Computed values

Task: estimate the DFT (r2SCAN) result for the yttrium nitride Y3N (space group No. 164) (remark: the magnetic order is undecided).
Answer: maximum local magnetic moment 0.42 μ_B, magnetisation μ0M 0.00 T, magnitude of the spin polarisation P at the Fermi energy 0.00 % and energetic preference for ferromagnetism over the lowest-lying alternative ordering -2 meV per magnetic atom